Within r2SCAN, yttrium indium oxide [P6₃cm] is found to have a magnetization M of 0.00 Bohr magnetons per atom.
Within HSE06, type-I clathrate tin is found to have a magnetization M of 0.00 Bohr magnetons per atom.
Within r²SCAN+rVV10, WAs₂Te₂ [P3m1] is found to have a magnetization M of 0.00 Bohr magnetons per atom.
Within r²SCAN+rVV10, ZrSb₄O₈ [P4̄b2] is found to have a magnetization M of 0.00 Bohr magnetons per atom.
h-yttrium orthoferrite [P6₃cm] was studied in r²SCAN+U (remark: the magnetic order is undecided), where its magnetization M equals 0.00 Bohr magnetons per atom.
CdAl₄As₄S [R3m] was studied in r2SCAN, where its magnetization M equals 0.00 Bohr magnetons per atom.
BaNbO₃ [P6₃/mmc] was studied in r²SCAN+rVV10, where its magnetization M equals 0.00 Bohr magnetons per atom.
Within r²SCAN+rVV10, NaLi₂Ga₉Sn₃P₁₂ [P3m1] is found to have a magnetization M of 0.00 Bohr magnetons per atom.
Within r2SCAN, Ni₄O₅ [I4/m] is found to have a magnetization M of 0.00 Bohr magnetons per atom.
CsAsTe [P-421c] was studied in r²SCAN+rVV10, where its magnetization M equals 0.00 Bohr magnetons per atom.
Within HSE06, copper aluminum disulfide [P4₁2₁2] is found to have a magnetization M of 0.00 Bohr magnetons per atom.
Within r²SCAN+rVV10, ordered YTe₀.₅Se₀.₅ [R3̄m] is found to have a magnetization M of 0.00 Bohr magnetons per atom.
ScNb₂N₂H [P3̄m1] was studied in r2SCAN, where its magnetization M equals 0.00 Bohr magnetons per atom.
WC-type ruthenium monoboride was studied in r2SCAN, where its magnetization M equals 0.00 Bohr magnetons per atom.
Within r2SCAN, KSnBi [Imm2] is found to have a magnetization M of 0.00 Bohr magnetons per atom.
Be₂SnGeP₄ [I4̄] was studied in r2SCAN, where its magnetization M equals 0.00 Bohr magnetons per atom.
Within r²SCAN+U, Y₂Cu(SO₄)₂(TeO₃)₂ [P1̄] is found to have a magnetization M of 0.00 Bohr magnetons per atom.
Within r2SCAN, CdV4O11 [C2/m] is found to have a magnetization M of 0.00 Bohr magnetons per atom.
LaY(BH4)6 [Fm-3] was studied in r2SCAN, where its magnetization M equals 0.00 Bohr magnetons per atom.
K₃Cu₅Se₅ [Cmcm] was studied in r²SCAN+rVV10, where its magnetization M equals 0.00 Bohr magnetons per atom.
Within r2SCAN, KBa₂Ti₂H₃O₄ [I4/mmm] is found to have a magnetization M of 0.00 Bohr magnetons per atom.
CsSr₁₀SnSb₉ [Iba2] was studied in r²SCAN+rVV10, where its magnetization M equals 0.00 Bohr magnetons per atom.
CdIn [Cmcm] was studied in r2SCAN, where its magnetization M equals 0.00 Bohr magnetons per atom.
Within r2SCAN, TaSb2 [C2/m] is found to have a magnetization M of 0.00 Bohr magnetons per atom.